Si2N2O in Cmc21, Fe on Si's site, net spin 3 μB at charge +1 and 4 μB at charge 0 / HSE (remark: the spin is unsure; such energies were too low in their lab check) / Eem^vert (e⁻ capture, initial q = +1) 5.69 eV / vertical absorption energy for exciting a valence band electron to the defect at charge +1 0.91 eV